{"compound": "gaseous GaCl(NH3)", "system": "name: amminechlorogallium", "method": "ωB97M-V//ωB97X-D3(BJ)", "remark": "the ion is at best metastable", "Ga 4p component of the MO hosting the attached electron after dissociation of the anion [%]": 92, "Cl 3p component of the MO hosting the attached electron after dissociation of the anion [%]": 4, "RMS radius of the excess-electron orbital in the fragmented anion [Å]": 2.5}
{"compound": "gaseous GaMe2(OH2)", "system": "name: aquadimethylgallium", "method": "ωB97M-V//ωB97X-D3(BJ)", "Ga 4p component of the MO hosting the attached electron after dissociation of the anion [%]": 33, "Ga 4s component of the MO hosting the attached electron after dissociation of the anion [%]": 28, "C 2p component of the MO hosting the attached electron after dissociation of the anion [%]": 17, "H 1s component of the MO hosting the attached electron after dissociation of the anion [%]": 8, "C 2s component of the MO hosting the attached electron after dissociation of the anion [%]": 4, "excess-electron orbital weight outside the occupied shells of the isolated atoms (dissociated anion) [%]": 7}